Calculated properties

| formula | space group | system | method | remark | result |
|---|---|---|---|---|---|
| monoclinic Ga₂O₃ | - | Ga-site In next to O-site N | DFT (r2SCAN) | - | metastable triple donor level (3+/2+) above Ev -0.41 eV; metastable double donor level (2+/+) above Ev -0.41 eV |
| Sr2AlGeP | P21/m | Si on Al's site, in the growth that favours it most | r2SCAN+rVV10 with HSE06 band edges | - | defect formation energy at the valence band maximum (q = +1) 0.18 eV; defect formation energy at the valence band maximum (q = 0) 0.67 eV |
| SrPtGe | P213 | neutral Pt vacancy, Pt-rich | DFT (r2SCAN) | - | defect formation energy without geometry optimisation 2.69 eV; ΔM_tot 0.0 μB |
| PtFe₄W | F-43m | (100)-oriented surface, terminated by half a plane of Pt over 2 Fe | DFT (r2SCAN) | - | isotropic surface stress f (tensile positive) 1.7 N/m |
| GeTe₂O₆ | P2₁/c | Ge-site Al | r2SCAN with HSE06 band edges | - | number of singly occupied orbitals in the +1 charge state 0.00; number of singly occupied orbitals in the 0 charge state 1; number of singly occupied orbitals in the -1 charge state 0.00 |
| A15 GaNb₃ | - | (100)-oriented surface, terminated by half a plane of Nb over Nb₂Ga | DFT (r2SCAN) | - | WF 3.80 eV |
| BaLa2ZnS5 | I4/mcm | V on Zn's site | r2SCAN with HSE06 band edges | further charges may be stable | triple donor level (3+/2+) above Ev 0.35 eV; triple donor level (3+/2+) below Ec 1.99 eV; double donor level (2+/+) above Ev 0.81 eV; double donor level (2+/+) below Ec 1.53 eV; donor level (+/0) above Ev 1.47 eV; donor level (+/0) below Ec 0.86 eV |
| Ba2Zr7O16 | R-3 | interstitial Ba | r2SCAN with HSE06 band edges | further charges may be stable | double donor level (2+/+) above Ev 4.12 eV; double donor level (2+/+) below Ec 1.30 eV |
| c-Zr3N4 | I-43d | O on N's site | DD-RSH-CAM | - | donor level (+/0) above Ev 1.44 eV; donor level (+/0) below Ec 0.00 eV |
| Sn₃CdCs₂Se₈ | P2₁2₁2₁ | vacancy on the Cd sublattice | r2SCAN+rVV10 with HSE06 band edges | further charges may be stable | number of singly occupied orbitals in the +2 charge state 0.00; number of singly occupied orbitals in the +1 charge state 1; number of singly occupied orbitals in the 0 charge state 0.00; number of singly occupied orbitals in the -2 charge state 0.00 |
| anti-Ruddlesden-Popper Ca4Sb2O | I4/mmm | (110) surface, ending in half a plane of Ca over Ca2Sb2O, from the bulk band edges | hybrid DFT (HSE06) | - | ionization potential (IP) 2.74 eV |
| Be2PN3 | Cmc21 | Be vacancy | r2SCAN with HSE06 band edges | - | number of singly occupied orbitals in the -1 charge state 1; number of singly occupied orbitals in the -2 charge state 0.00 |